tin diiodide(0001) surface (P$\bar{3}$m1, No. 164) by r2SCAN+rVV10 → γ$_{surf}$ 0.1 J m-2
NaMg2AlO4 (Pmn21) by hybrid DFT (HSE06) → formation energy -2.7 eV atom⁻¹
AlSi$_{12}$C$_{12}$NH (P$\bar{3}$m1, No. 164) by r2SCAN+rVV10 → formation energy -0.4 eV atom⁻¹
Pt$_{4}$Cu$_{3}$Ga(101) surface (I4/mmm, No. 139) by learned potential, on a structure that it relaxed and DFT didn't → MLIP adsorption energy of O (MLIP-relaxed structure, no DFT relaxation) 1.29 eV, adsorption energy of OH predicted by a machine-learned interatomic potential on its own optimized structure, with no DFT optimization 0.29 eV, adsorption energy difference (O minus OH) from a machine-learning interatomic potential at its own optimized geometry without DFT reoptimization 1.00 eV
Cu$_{2}$B$_{2}$O$_{5}$(100) surface (C2/m, No. 12) by r2SCAN+U+rVV10 → valence band maximum below the vacuum level 7.0 eV
WOs$_{3}$ (P6$_{3}$/mmc, No. 194) by DFT (r2SCAN) → B$_{0}$ 399 GPa
Ho$_{2}$OCl$_{3}$ (C2/m, No. 12) by r2SCAN+rVV10 → density 5.91 g/cm3, formation energy ΔE$_{cp}$ relative to the most competing phases -4 meV atom⁻¹
calcium sulphate (P6$_{2}$22, No. 180) by r2SCAN+rVV10 → shear modulus μ 39 GPa, Young's modulus of elasticity 98 GPa; vs lab value: CaSO4 (anhydrite, Cmcm): shear modulus = 29.1 GPa (isotropic polycrystalline average), Young's modulus = 79 GPa
NaTa6Ga2C5 (P3m1) by DFT (r2SCAN) (remark: the magnetic order is undecided) → net magnetization 0.0 μ_B/atom
bismuth trisulfide (R$\bar{3}$m, No. 166) by r2SCAN+rVV10 → sliding barrier ΔE$_{slide}$ 2.07 meV Å⁻², interlayer slip barrier (harder-to-shear interface if there are two) 2.07 meV Å⁻²
Ta$_{2}$N$_{3}$(001) surface (P$\bar{4}$m2, No. 115) by DFT (r2SCAN) → γ$_{surf}$ 1.6 J m-2
Mn3Ga2O8 (C2/m) by hybrid DFT (HSE06) → net magnetization 0.0 μ_B/atom
PdSe (P42/m), (121) surface by DFT (r2SCAN) → valence band maximum below the vacuum level 5.6 eV
NbCu$_{3}$Po$_{4}$ (P$\bar{4}$3m, No. 215) by DFT (r2SCAN) → shear modulus μ 20 GPa, Young's modulus of elasticity 49 GPa
sodium magnesium hydride (Pnma, No. 62) by DFT (r2SCAN) → shear modulus μ 31 GPa, Young's modulus of elasticity 74 GPa
Li$_{12}$Ag$_{12}$Cu$_{10}$Se$_{3}$I$_{32}$(001) surface (P2, No. 3) by r2SCAN+rVV10 → γ$_{surf}$ 0.1 J m-2
LiBa4B3N6 (Im-3m) by r2SCAN+rVV10 → calculated band gap 2.6 eV
Ir$_{3}$PtSn$_{4}$ (Pmn2$_{1}$, No. 31) by DFT (LDA) → B$_{0}$ 177 GPa
TaNF2 (P63/mmc) by r2SCAN+rVV10 → density 6.44 g/cm3, formation energy ΔE$_{cp}$ relative to the most competing phases 304 meV atom⁻¹, energy of cohesion 6.04 eV atom⁻¹
HT-TiPtGe by DFT (r2SCAN) → shear modulus μ 80 GPa, Young's modulus of elasticity 211 GPa
Ba$_{2}$SrB$_{6}$S$_{12}$ (R$\bar{3}$, No. 148) by DFT (r2SCAN) → net magnetization 0.0 μ_B/atom
Lu$_{4}$O$_{2}$NH$_{5}$ (P$\bar{4}$2m, No. 111) by hybrid DFT (HSE06) → calculated band gap 3.5 eV
gallium orthoarsenate (P$\bar{4}$2$_{1}$m, No. 113) by DFT (r2SCAN) → net magnetization 0.0 μ_B/atom
AgInS2 (P-4m2), (001) surface by r2SCAN+rVV10 (remark: may be polar) → γ$_{surf}$ 1.2 J m-2